Relaxed structures from a DFT study of the reaction O-H* + O-Ti(NMe2)3* → (O)2Ti(NMe2)2* + HNMe2 (later ligand exchange; following O-H* + Ti(NMe2)4 → O-Ti(NMe2)3* + HNMe2; the grafted Ti is bonded to two O and one OH of the surface) on amorphous Ta2O5 with 4.7 OH per nm²

They can include metastable forms and reference structures, such as a clean host or a free molecule. Learned potentials proposed many of the starting structures, and made any amorphous part.

A slab (C6H29N3O66Ta24Ti), relaxed in r2SCAN+rVV10 with the first 49 atoms held:
129
Lattice="11.1278 0 0 -0.443 11.4116 0 0 0 27.5" pbc="T T F"
H 3.724 9.519 6
H 2.882 7.387 6.176
O 2.842 9.295 6.318
O 2.924 6.495 6.567
H 0.595 9.244 6.573
H 1.854 0.684 7.546
O 0.745 9.534 7.479
H 6.773 5.905 7.679
O 9.882 7.999 7.74
O 7.698 6.181 7.752
O 4.599 10.291 7.785
O 2.536 0.328 8.125
O 4.84 5.154 8.054
Ta 2.679 9.712 8.248
Ta 3.183 6.081 8.387
O 7.596 0.341 8.471
O 9.711 10.951 8.577
H 5.228 4.593 8.747
O 1.61 5.16 8.701
O 10.525 2.332 8.774
O 10.202 5.142 8.752
Ta 9.133 6.652 8.841
O 3.209 7.957 8.753
Ta 5.841 0.005 9.033
O 1.934 2.64 8.963
Ta 10.502 9.309 9.037
O 4.866 1.625 9.154
Ta 9.224 1.087 9.33
Ta 0.371 3.85 9.551
O 7.918 2.576 9.663
O 1.227 9.525 9.707
Ta 3.028 1.444 9.814
O 8.508 8.423 9.819
O 3.427 10.754 9.916
O -0.254 7.551 10.129
O 3.652 5.793 10.381
O 8.093 5.995 10.474
O 5.946 4.169 10.618
O 5.814 10.594 10.649
Ta 7.89 4.029 10.814
O 9.86 3.814 10.904
O 9.649 0.663 11.041
O 5.704 8.032 10.97
O 10.435 9.963 11.014
O 1.763 1.004 11.234
O 3.557 2.826 11.165
O 1.224 3.877 11.188
Ta 7.494 7.897 11.373
O 2.809 8.551 11.393
Ta 4.331 4.61 11.548
Ta 0.824 8.454 11.523
Ta 4.388 9.51 11.632
Ta 0.23 0.002 12.219
O 1.205 6.729 12.329
O 7.713 9.41 12.464
O 3.741 11.214 12.506
O -0.046 2.035 12.555
O 8.011 3.518 12.588
Ta 1.954 2.706 12.72
O 10.225 8.101 12.721
O 0.998 9.991 12.72
O 5.381 5.506 12.89
Ta 10.045 3.597 12.976
O 2.928 4.587 12.951
O 9.966 5.436 13.001
O 7.703 6.831 13.006
O 4.838 9.02 13.339
O 3.54 2.267 13.71
O 9.699 11.109 13.695
O 1.597 0.863 13.763
O 0.801 3.925 13.849
Ta 1.737 5.874 13.923
Ta 3.438 0.328 14.084
Ta 9.66 7.03 14.084
O 3.054 7.168 14.119
Ta 8.193 10.157 14.158
O 6.714 11.32 14.238
Ta 6.486 5.962 14.33
O 9.399 3.156 14.743
O 0.177 6.676 14.896
O 8.659 8.488 14.972
O 2.858 10.048 15.022
O 8.338 5.677 15.162
Ta 3.951 8.487 15.192
O 6.277 4.308 15.286
O 5.645 7.246 15.269
O 4.81 0.761 15.445
O 2.382 5.293 15.8
Ta 8.026 3.773 15.862
H 2.05 4.42 16.045
Ta 6.51 0.336 16.053
O 5.4 9.701 16.12
O 7.34 2.043 16.23
O 7.984 10.742 16.176
H 4.116 3.483 16.446
H 6.047 9.105 16.518
O 3.323 7.7 16.702
H 2.861 2.313 16.908
H 8.356 10.26 16.918
C 3.587 3.05 17.298
H 0.395 6.156 17.413
O 8.616 4.198 17.605
Ti 3.041 5.983 17.735
H 4.318 2.466 17.881
O 6.352 0.17 17.966
N 2.939 4.063 18.106
H 6.306 7.597 18.235
H 8.531 3.628 18.374
C 0.408 6.576 18.425
H -0.022 7.586 18.359
H 4.694 8.342 18.42
H 5.493 10.856 18.435
N 4.722 6.254 18.647
C 5.348 7.553 18.787
H 6.573 5.27 18.858
H 1.575 2.693 18.959
H 10.871 5.962 19.049
N 1.754 6.609 18.955
H 5.138 4.256 19.136
C 2.307 3.461 19.258
C 5.555 5.25 19.276
H 5.587 7.757 19.842
H 3.044 2.954 19.903
H 1.795 4.216 19.854
C 1.849 7.204 20.259
H 1.488 8.244 20.252
H 5.655 5.437 20.357
H 2.884 7.199 20.599
H 1.239 6.657 20.994

A slab (C6H29N3O66Ta24Ti), relaxed in r2SCAN+rVV10 with the first 49 atoms held:
129
Lattice="11.1278 0 0 -0.443 11.4116 0 0 0 27.5" pbc="T T F"
H 3.724 9.519 6
H 2.882 7.387 6.176
O 2.842 9.295 6.318
O 2.924 6.495 6.567
H 0.595 9.244 6.573
H 1.854 0.684 7.546
O 0.745 9.534 7.479
H 6.773 5.905 7.679
O 9.882 7.999 7.74
O 7.698 6.181 7.752
O 4.599 10.291 7.785
O 2.536 0.328 8.125
O 4.84 5.154 8.054
Ta 2.679 9.712 8.248
Ta 3.183 6.081 8.387
O 7.596 0.341 8.471
O 9.711 10.951 8.577
H 5.228 4.593 8.747
O 1.61 5.16 8.701
O 10.525 2.332 8.774
O 10.202 5.142 8.752
Ta 9.133 6.652 8.841
O 3.209 7.957 8.753
Ta 5.841 0.005 9.033
O 1.934 2.64 8.963
Ta 10.502 9.309 9.037
O 4.866 1.625 9.154
Ta 9.224 1.087 9.33
Ta 0.371 3.85 9.551
O 7.918 2.576 9.663
O 1.227 9.525 9.707
Ta 3.028 1.444 9.814
O 8.508 8.423 9.819
O 3.427 10.754 9.916
O -0.254 7.551 10.129
O 3.652 5.793 10.381
O 8.093 5.995 10.474
O 5.946 4.169 10.618
O 5.814 10.594 10.649
Ta 7.89 4.029 10.814
O 9.86 3.814 10.904
O 9.649 0.663 11.041
O 5.704 8.032 10.97
O 10.435 9.963 11.014
O 1.763 1.004 11.234
O 3.557 2.826 11.165
O 1.224 3.877 11.188
Ta 7.494 7.897 11.373
O 2.809 8.551 11.393
Ta 4.335 4.611 11.545
Ta 0.828 8.457 11.519
Ta 4.389 9.514 11.634
Ta 0.23 0.002 12.221
O 1.203 6.709 12.295
O 7.726 9.408 12.462
O 3.746 11.226 12.505
O -0.054 2.033 12.559
O 8.011 3.512 12.587
Ta 1.947 2.705 12.718
O 10.253 8.103 12.745
O 1.003 9.994 12.715
O 2.931 4.589 12.946
O 5.383 5.51 12.886
Ta 10.043 3.601 12.981
O 9.957 5.442 12.99
O 7.706 6.838 13.009
O 4.836 9.029 13.339
O 3.528 2.284 13.731
O 9.702 11.109 13.699
O 1.601 0.865 13.759
O 0.798 3.93 13.834
Ta 1.75 5.886 13.89
Ta 3.448 0.34 14.085
Ta 9.671 7.021 14.092
O 3.021 7.225 14.082
Ta 8.197 10.154 14.163
O 6.709 11.301 14.244
Ta 6.484 5.968 14.331
O 9.399 3.2 14.761
O 0.193 6.636 14.903
O 8.664 8.483 14.973
O 2.863 10.067 15.032
O 8.331 5.691 15.165
Ta 3.939 8.493 15.202
O 6.272 4.312 15.28
O 5.618 7.235 15.278
O 4.813 0.773 15.453
O 2.523 5.269 15.732
Ta 8.007 3.775 15.883
H 2.521 4.312 15.85
Ta 6.511 0.335 16.064
O 5.405 9.687 16.128
O 7.344 2.036 16.233
O 7.987 10.741 16.179
H 6.094 9.092 16.447
H 0.285 4.315 16.627
O 3.211 7.73 16.672
H 1.157 2.787 16.822
H 8.395 10.305 16.931
H -0.202 8.612 17.018
C 0.742 3.654 17.368
H 1.488 8.986 17.389
O 8.48 4.247 17.637
H 4.765 5.072 17.585
Ti 2.383 6.128 17.649
C 0.587 8.526 17.784
H 9.087 4.946 17.912
O 6.328 0.157 17.964
H -0.06 3.252 18.006
H 9.897 6.662 17.967
N 0.814 7.134 18.138
N 1.739 4.352 18.154
H 5.685 6.463 18.18
H 5.473 10.839 18.429
C 4.956 5.689 18.474
C 10.73 6.585 18.698
H 0.254 9.098 18.662
H 2.661 2.571 18.834
H 10.877 5.546 18.993
N 3.729 6.271 18.968
C 2.216 3.5 19.223
H 5.434 5.037 19.219
H 10.402 7.151 19.582
H 2.963 4.023 19.817
H 4.563 8.032 19.757
H 1.392 3.199 19.888
C 3.913 7.191 20.054
H 2.952 7.597 20.368
H 4.388 6.707 20.92

A slab (C6H29N3O66Ta24Ti), relaxed in r2SCAN+rVV10 with the first 49 atoms held:
129
Lattice="11.1278 0 0 -0.443 11.4116 0 0 0 27.5" pbc="T T F"
H 3.724 9.519 6
H 2.882 7.387 6.176
O 2.842 9.295 6.318
O 2.924 6.495 6.567
H 0.595 9.244 6.573
H 1.854 0.684 7.546
O 0.745 9.534 7.479
H 6.773 5.905 7.679
O 9.882 7.999 7.74
O 7.698 6.181 7.752
O 4.599 10.291 7.785
O 2.536 0.328 8.125
O 4.84 5.154 8.054
Ta 2.679 9.712 8.248
Ta 3.183 6.081 8.387
O 7.596 0.341 8.471
O 9.711 10.951 8.577
H 5.228 4.593 8.747
O 1.61 5.16 8.701
O 10.525 2.332 8.774
O 10.202 5.142 8.752
Ta 9.133 6.652 8.841
O 3.209 7.957 8.753
Ta 5.841 0.005 9.033
O 1.934 2.64 8.963
Ta 10.502 9.309 9.037
O 4.866 1.625 9.154
Ta 9.224 1.087 9.33
Ta 0.371 3.85 9.551
O 7.918 2.576 9.663
O 1.227 9.525 9.707
Ta 3.028 1.444 9.814
O 8.508 8.423 9.819
O 3.427 10.754 9.916
O -0.254 7.551 10.129
O 3.652 5.793 10.381
O 8.093 5.995 10.474
O 5.946 4.169 10.618
O 5.814 10.594 10.649
Ta 7.89 4.029 10.814
O 9.86 3.814 10.904
O 9.649 0.663 11.041
O 5.704 8.032 10.97
O 10.435 9.963 11.014
O 1.763 1.004 11.234
O 3.557 2.826 11.165
O 1.224 3.877 11.188
Ta 7.494 7.897 11.373
O 2.809 8.551 11.393
Ta 4.334 4.612 11.545
Ta 0.829 8.456 11.52
Ta 4.389 9.513 11.636
Ta 0.23 0.002 12.219
O 1.204 6.71 12.298
O 7.727 9.409 12.46
O 3.742 11.225 12.504
O -0.053 2.034 12.557
O 8.01 3.515 12.589
Ta 1.947 2.706 12.717
O 10.253 8.102 12.748
O 1.005 9.995 12.715
O 2.933 4.588 12.946
O 5.378 5.53 12.877
Ta 10.044 3.599 12.984
O 9.954 5.441 13
O 7.708 6.84 13.009
O 4.835 9.032 13.342
O 3.527 2.28 13.73
O 9.704 11.108 13.699
O 1.596 0.865 13.759
O 0.8 3.93 13.834
Ta 1.752 5.886 13.895
Ta 3.441 0.336 14.083
Ta 9.676 7.021 14.098
O 3.02 7.228 14.088
Ta 8.2 10.152 14.16
O 6.709 11.299 14.238
Ta 6.478 5.979 14.323
O 9.405 3.186 14.76
O 0.198 6.641 14.904
O 8.663 8.482 14.972
O 2.857 10.067 15.035
O 6.262 4.308 15.249
O 8.321 5.691 15.165
Ta 3.934 8.494 15.21
O 5.615 7.24 15.28
O 4.809 0.771 15.451
O 2.528 5.264 15.728
Ta 7.996 3.783 15.857
H 2.503 4.31 15.862
Ta 6.508 0.334 16.05
O 5.397 9.696 16.143
O 7.348 2.038 16.201
O 7.985 10.737 16.176
H 6.082 9.1 16.47
O 3.213 7.728 16.68
H 1.049 2.821 16.83
H 0.258 4.411 16.79
H 8.381 10.28 16.922
H 1.241 8.771 17.14
H 10.67 8.275 17.282
C 0.747 3.688 17.447
H 4.912 5.187 17.396
O 8.444 4.259 17.626
Ti 2.465 6.086 17.67
C 0.505 8.341 17.815
O 6.358 0.197 17.964
H -0.012 3.311 18.152
N 1.857 4.288 18.156
H 5.843 6.442 18.228
N 0.918 7.032 18.288
H 8.573 3.667 18.371
C 5.093 5.647 18.377
H 5.493 10.891 18.44
H 10.069 6.355 18.625
H 2.773 2.443 18.651
H 0.361 9.031 18.66
N 3.867 6.16 18.936
H 5.548 4.873 19.014
C 2.395 3.364 19.125
C -0.105 6.486 19.16
H 0.205 5.523 19.56
H 3.21 3.826 19.68
H 1.621 3.047 19.845
H 10.829 7.169 20.001
H 4.706 7.687 20.114
C 4.027 6.823 20.198
H 3.063 7.181 20.559
H 4.455 6.152 20.958

A slab (C6H29N3O66Ta24Ti), relaxed in r2SCAN+rVV10 with the first 49 atoms held:
129
Lattice="11.1278 0 0 -0.443 11.4116 0 0 0 27.5" pbc="T T F"
H 3.724 9.519 6
H 2.882 7.387 6.176
O 2.842 9.295 6.318
O 2.924 6.495 6.567
H 0.595 9.244 6.573
H 1.854 0.684 7.546
O 0.745 9.534 7.479
H 6.773 5.905 7.679
O 9.882 7.999 7.74
O 7.698 6.181 7.752
O 4.599 10.292 7.785
O 2.536 0.328 8.125
O 4.84 5.154 8.054
Ta 2.679 9.712 8.248
Ta 3.183 6.081 8.387
O 7.596 0.341 8.471
O 9.711 10.951 8.577
H 5.228 4.592 8.747
O 1.61 5.16 8.701
O 10.525 2.332 8.774
O 10.202 5.142 8.752
Ta 9.133 6.652 8.841
O 3.209 7.957 8.753
Ta 5.841 0.005 9.033
O 1.934 2.64 8.963
Ta 10.502 9.309 9.037
O 4.866 1.625 9.154
Ta 9.224 1.087 9.33
Ta 0.372 3.85 9.551
O 7.918 2.576 9.663
O 1.227 9.526 9.707
Ta 3.028 1.444 9.814
O 8.508 8.423 9.819
O 3.427 10.754 9.916
O -0.254 7.551 10.128
O 3.652 5.792 10.381
O 8.093 5.994 10.474
O 5.946 4.169 10.618
O 5.814 10.594 10.649
Ta 7.89 4.029 10.814
O 9.86 3.814 10.904
O 9.649 0.663 11.041
O 5.704 8.032 10.97
O 10.435 9.963 11.014
O 1.763 1.004 11.234
O 3.557 2.826 11.165
O 1.224 3.877 11.188
Ta 7.494 7.897 11.373
O 2.809 8.551 11.393
Ta 4.328 4.621 11.56
Ta 0.798 8.419 11.562
Ta 4.37 9.516 11.569
Ta -0.239 11.403 12.235
O -0.042 2.03 12.528
O 1.277 6.79 12.468
O 7.707 9.384 12.476
O 3.768 11.139 12.524
O 8.004 3.518 12.589
Ta 1.95 2.71 12.702
O 10.227 8.077 12.722
O 0.994 9.995 12.716
O 5.348 5.576 12.876
Ta 10.045 3.583 12.973
O 2.923 4.582 12.966
O 9.984 5.422 12.968
O 7.702 6.799 12.982
O 4.87 8.954 13.336
O 3.57 2.225 13.635
O 9.656 11.113 13.698
O 1.578 0.875 13.787
O 0.788 3.904 13.841
Ta 3.416 0.335 14.068
Ta 1.745 5.809 14.075
Ta 9.647 6.987 14.077
Ta 8.155 10.142 14.198
O 6.606 11.203 14.206
Ta 6.5 5.941 14.322
O 3.067 7.101 14.428
O 9.411 3.1 14.724
O 0.137 6.627 14.936
O 8.631 8.435 14.923
O 2.819 9.977 14.946
Ta 4.076 8.593 15.047
O 8.323 5.601 15.12
O 6.237 4.245 15.176
O 5.744 7.228 15.35
O 4.702 0.71 15.473
Ta 7.948 3.642 15.78
O 2.283 5.129 15.845
Ta 6.417 0.186 16.073
O 7.303 1.918 16.08
H 1.82 4.386 16.242
O 5.292 9.644 16.234
O 7.868 10.587 16.203
H 3.247 6.982 16.942
O 3.686 7.845 16.924
H 7.823 9.834 16.856
H 4.501 5.449 16.995
H 8.069 6.89 17.185
H 9.368 8.06 17.447
O 8.413 4.076 17.564
Ti 5.568 8.285 17.785
C 8.464 7.619 17.888
H 3.324 10.248 17.863
O 6.289 0.241 17.961
H 5.511 4.441 18.022
C 4.864 5.33 18.013
N 7.474 8.648 18.196
H 8.332 3.438 18.279
N 5.588 6.491 18.489
H 5.562 10.876 18.516
H 4.003 5.101 18.659
H 8.77 7.085 18.798
H 8.96 10.03 18.799
C 3.461 10.003 18.914
H 2.667 9.305 19.208
N 4.783 9.422 19.151
C 8.038 9.566 19.177
H 7.344 10.364 19.426
H 3.348 10.924 19.5
H 6.969 5.312 19.557
C 6.286 6.158 19.715
H 6.873 6.999 20.08
H 8.31 9.029 20.099
H 5.578 5.867 20.504
C 4.996 9.217 20.572
H 5.985 8.807 20.766
H 4.25 8.529 20.993
H 4.913 10.168 21.115

A slab (C6H29N3O66Ta24Ti), relaxed in r2SCAN+rVV10 with the first 49 atoms held:
129
Lattice="11.1278 0 0 -0.443 11.4116 0 0 0 30" pbc="T T F"
H 3.724 9.519 6
H 2.882 7.387 6.176
O 2.842 9.295 6.318
O 2.924 6.495 6.567
H 0.595 9.244 6.573
H 1.854 0.684 7.546
O 0.745 9.534 7.479
H 6.773 5.905 7.679
O 9.882 7.999 7.74
O 7.698 6.181 7.752
O 4.599 10.292 7.785
O 2.536 0.328 8.125
O 4.84 5.154 8.054
Ta 2.679 9.712 8.248
Ta 3.183 6.081 8.387
O 7.596 0.341 8.471
O 9.711 10.951 8.577
H 5.228 4.592 8.747
O 1.61 5.16 8.701
O 10.525 2.332 8.774
O 10.202 5.142 8.752
Ta 9.133 6.652 8.841
O 3.209 7.957 8.753
Ta 5.841 0.005 9.033
O 1.934 2.64 8.963
Ta 10.502 9.309 9.037
O 4.866 1.625 9.154
Ta 9.224 1.087 9.33
Ta 0.372 3.85 9.551
O 7.918 2.576 9.663
O 1.227 9.526 9.707
Ta 3.028 1.444 9.814
O 8.508 8.423 9.819
O 3.427 10.754 9.916
O -0.254 7.551 10.128
O 3.652 5.792 10.381
O 8.093 5.994 10.474
O 5.946 4.169 10.618
O 5.814 10.594 10.649
Ta 7.89 4.029 10.814
O 9.86 3.814 10.904
O 9.649 0.663 11.041
O 5.704 8.032 10.97
O 10.435 9.963 11.014
O 1.763 1.004 11.234
O 3.557 2.826 11.165
O 1.224 3.877 11.188
Ta 7.494 7.897 11.373
O 2.809 8.551 11.393
Ta 4.328 4.621 11.56
Ta 0.798 8.419 11.563
Ta 4.37 9.516 11.569
Ta -0.239 11.403 12.234
O -0.043 2.029 12.528
O 1.278 6.791 12.468
O 7.707 9.384 12.476
O 3.768 11.139 12.524
O 8.003 3.519 12.589
Ta 1.949 2.71 12.703
O 10.228 8.078 12.723
O 0.995 9.995 12.716
O 5.348 5.576 12.875
Ta 10.046 3.583 12.972
O 2.923 4.582 12.966
O 9.984 5.423 12.968
O 7.703 6.799 12.981
O 4.869 8.955 13.336
O 3.57 2.225 13.636
O 9.657 11.112 13.698
O 1.577 0.876 13.788
O 0.787 3.904 13.841
Ta 3.416 0.334 14.068
Ta 1.746 5.809 14.077
Ta 9.648 6.986 14.078
Ta 8.155 10.142 14.198
O 6.605 11.202 14.205
Ta 6.5 5.941 14.321
O 3.066 7.102 14.433
O 9.412 3.102 14.724
O 0.137 6.627 14.937
O 8.632 8.435 14.924
O 2.819 9.978 14.946
Ta 4.078 8.595 15.049
O 8.324 5.602 15.12
O 6.237 4.246 15.177
O 5.743 7.229 15.345
O 4.703 0.712 15.472
Ta 7.95 3.644 15.78
O 2.282 5.124 15.845
Ta 6.418 0.189 16.071
O 7.304 1.92 16.078
H 1.821 4.378 16.238
O 5.292 9.646 16.236
O 7.868 10.588 16.203
H 3.248 6.987 16.948
O 3.687 7.849 16.927
H 7.822 9.837 16.858
H 4.505 5.456 16.996
H 8.064 6.897 17.188
H 9.364 8.066 17.449
O 8.414 4.076 17.565
Ti 5.564 8.295 17.793
C 8.461 7.626 17.891
H 3.322 10.253 17.866
O 6.29 0.247 17.96
H 5.517 4.451 18.023
C 4.866 5.337 18.014
N 7.471 8.656 18.199
H 8.332 3.438 18.28
N 5.586 6.5 18.493
H 5.562 10.885 18.518
H 4.005 5.104 18.659
H 8.767 7.093 18.801
H 8.959 10.038 18.802
C 3.459 10.014 18.919
H 2.664 9.321 19.219
N 4.779 9.43 19.158
C 8.037 9.574 19.18
H 7.343 10.373 19.43
H 3.349 10.939 19.499
H 6.967 5.322 19.563
C 6.283 6.168 19.72
H 6.868 7.009 20.087
H 8.309 9.037 20.102
H 5.575 5.875 20.509
C 4.993 9.23 20.581
H 5.98 8.815 20.774
H 4.243 8.548 21.004
H 4.916 10.184 21.119

A slab (C4H22N2O66Ta24Ti), relaxed in r2SCAN+rVV10 with the first 49 atoms held:
119
Lattice="11.1278 0 0 -0.443 11.4116 0 0 0 30" pbc="T T F"
H 3.724 9.519 6
H 2.882 7.387 6.176
O 2.842 9.295 6.318
O 2.924 6.495 6.567
H 0.595 9.244 6.573
H 1.854 0.684 7.546
O 0.745 9.534 7.479
H 6.773 5.905 7.679
O 9.882 7.999 7.74
O 7.698 6.181 7.752
O 4.599 10.292 7.785
O 2.536 0.328 8.125
O 4.84 5.154 8.054
Ta 2.679 9.712 8.248
Ta 3.183 6.081 8.387
O 7.596 0.341 8.471
O 9.711 10.951 8.577
H 5.228 4.592 8.747
O 1.61 5.16 8.701
O 10.525 2.332 8.774
O 10.202 5.142 8.752
Ta 9.133 6.652 8.841
O 3.209 7.957 8.753
Ta 5.841 0.005 9.033
O 1.934 2.64 8.963
Ta 10.502 9.309 9.037
O 4.866 1.625 9.154
Ta 9.224 1.087 9.33
Ta 0.372 3.85 9.551
O 7.918 2.576 9.663
O 1.227 9.526 9.707
Ta 3.028 1.444 9.814
O 8.508 8.423 9.819
O 3.427 10.754 9.916
O -0.254 7.551 10.128
O 3.652 5.792 10.381
O 8.093 5.994 10.474
O 5.946 4.169 10.618
O 5.814 10.594 10.649
Ta 7.89 4.029 10.814
O 9.86 3.814 10.904
O 9.649 0.663 11.041
O 5.704 8.032 10.97
O 10.435 9.963 11.014
O 1.763 1.004 11.234
O 3.557 2.826 11.165
O 1.224 3.877 11.188
Ta 7.494 7.897 11.373
O 2.809 8.551 11.393
Ta 4.318 4.611 11.556
Ta 0.797 8.403 11.574
Ta 4.36 9.527 11.562
Ta -0.207 11.399 12.216
O 1.293 6.802 12.502
O 7.707 9.393 12.477
O 3.798 11.171 12.525
O -0.04 2.024 12.551
O 8 3.514 12.587
Ta 1.947 2.727 12.715
O 10.221 8.074 12.737
O 1.002 9.984 12.712
O 5.367 5.523 12.872
Ta 10.034 3.578 12.98
O 2.908 4.621 12.958
O 9.963 5.418 12.996
O 7.699 6.813 12.998
O 4.841 8.957 13.322
O 3.584 2.291 13.648
O 9.708 11.101 13.691
O 1.637 0.882 13.78
O 0.774 3.905 13.838
Ta 3.487 0.39 14.083
Ta 1.747 5.812 14.132
Ta 9.639 6.993 14.103
Ta 8.2 10.159 14.179
O 6.718 11.307 14.234
Ta 6.497 5.911 14.316
O 2.969 7.156 14.618
O 9.386 3.12 14.744
O 2.893 10.049 14.95
O 0.122 6.608 14.964
O 8.657 8.472 14.968
Ta 4.123 8.61 15.061
O 6.279 4.235 15.231
O 8.328 5.649 15.163
O 5.645 7.182 15.254
O 4.79 0.814 15.482
O 2.286 4.976 15.81
Ta 7.999 3.711 15.865
O 5.409 9.732 16.045
Ta 6.497 0.277 16.085
H 1.972 4.108 16.072
O 8.028 10.753 16.18
O 7.355 2.003 16.309
H 8.299 10.168 16.893
H 7.191 8.015 17.044
O 3.779 8.23 17.085
H 3.358 7.41 17.359
O 8.515 4.236 17.615
O 5.818 11.277 17.909
C 7.336 7.798 18.104
Ti 5.062 9.529 18.05
H 7.331 6.706 18.216
H 8.493 3.635 18.365
H 8.339 8.148 18.397
N 6.307 8.42 18.919
H 2.755 0.11 19.341
H 4.431 0.703 19.274
N 3.816 10.039 19.383
H 1.966 9.019 19.566
H 3.41 8.005 19.75
C 3.335 11.362 19.711
C 2.993 8.993 19.957
C 6.472 8.153 20.329
H 6.435 7.073 20.532
H 7.445 8.519 20.686
H 3.756 0.092 20.8
H 5.691 8.647 20.905
H 2.939 9.102 21.049

A slab (C4H22N2O66Ta24Ti), relaxed in r2SCAN+rVV10 with the first 49 atoms held:
119
Lattice="11.1278 0 0 -0.443 11.4116 0 0 0 30" pbc="T T F"
H 3.724 9.519 6
H 2.882 7.387 6.176
O 2.842 9.295 6.318
O 2.924 6.495 6.567
H 0.595 9.244 6.573
H 1.854 0.684 7.546
O 0.745 9.534 7.479
H 6.773 5.905 7.679
O 9.882 7.999 7.74
O 7.698 6.181 7.752
O 4.599 10.292 7.785
O 2.536 0.328 8.125
O 4.84 5.154 8.054
Ta 2.679 9.712 8.248
Ta 3.183 6.081 8.387
O 7.596 0.341 8.471
O 9.711 10.951 8.577
H 5.228 4.592 8.747
O 1.61 5.16 8.701
O 10.525 2.332 8.774
O 10.202 5.142 8.752
Ta 9.133 6.652 8.841
O 3.209 7.957 8.753
Ta 5.841 0.005 9.033
O 1.934 2.64 8.963
Ta 10.502 9.309 9.037
O 4.866 1.625 9.154
Ta 9.224 1.087 9.33
Ta 0.372 3.85 9.551
O 7.918 2.576 9.663
O 1.227 9.526 9.707
Ta 3.028 1.444 9.814
O 8.508 8.423 9.819
O 3.427 10.754 9.916
O -0.254 7.551 10.128
O 3.652 5.792 10.381
O 8.093 5.994 10.474
O 5.946 4.169 10.618
O 5.814 10.594 10.649
Ta 7.89 4.029 10.814
O 9.86 3.814 10.904
O 9.649 0.663 11.041
O 5.704 8.032 10.97
O 10.435 9.963 11.014
O 1.763 1.004 11.234
O 3.557 2.826 11.165
O 1.224 3.877 11.188
Ta 7.494 7.897 11.373
O 2.809 8.551 11.393
Ta 4.319 4.612 11.557
Ta 0.797 8.404 11.573
Ta 4.361 9.527 11.563
Ta -0.207 11.398 12.217
O 1.286 6.799 12.497
O 7.708 9.396 12.473
O 3.802 11.171 12.527
O -0.039 2.022 12.553
O 8 3.51 12.586
Ta 1.949 2.723 12.713
O 10.216 8.073 12.733
O 0.998 9.981 12.715
O 5.363 5.529 12.875
Ta 10.034 3.576 12.979
O 2.907 4.619 12.957
O 9.96 5.417 12.999
O 7.694 6.815 13
O 4.844 8.955 13.323
O 3.588 2.292 13.648
O 9.705 11.105 13.69
O 1.642 0.881 13.781
O 0.774 3.903 13.838
Ta 3.494 0.392 14.087
Ta 1.739 5.807 14.125
Ta 9.636 6.994 14.101
Ta 8.198 10.159 14.176
O 6.706 11.292 14.24
Ta 6.491 5.919 14.321
O 2.972 7.148 14.595
O 9.385 3.123 14.744
O 2.887 10.046 14.941
O 0.12 6.613 14.961
O 8.655 8.474 14.968
Ta 4.111 8.601 15.055
O 6.274 4.239 15.228
O 8.323 5.652 15.163
O 5.643 7.188 15.268
O 4.789 0.807 15.494
O 2.281 4.986 15.811
Ta 7.994 3.715 15.862
Ta 6.501 0.275 16.097
H 1.96 4.122 16.079
O 5.385 9.73 16.063
O 8.033 10.763 16.175
O 7.35 2.007 16.304
H 8.321 10.199 16.898
O 3.731 8.241 17.065
H 7.296 8.213 17.096
H 3.356 7.416 17.384
O 8.508 4.239 17.613
O 5.852 11.269 17.918
Ti 5.018 9.541 18.034
C 7.378 7.933 18.148
H 7.453 6.838 18.179
H 1.892 9.405 18.21
H 8.484 3.634 18.359
H 8.322 8.334 18.551
N 6.235 8.404 18.91
H 1.789 10.979 19.023
C 2.187 9.957 19.101
N 3.623 9.966 19.236
H 1.715 9.49 19.977
H 4.18 0.387 20.288
H 6.266 6.848 20.321
C 6.246 7.945 20.279
C 4.077 10.757 20.365
H 5.168 10.774 20.418
H 5.357 8.289 20.806
H 7.134 8.309 20.816
H 3.699 10.34 21.309
